Calculated properties

Q: What does DFT-PBEsol give for IrRh7 [Fm-3m]?
A: The computed electronic band gap is 0.0 eV.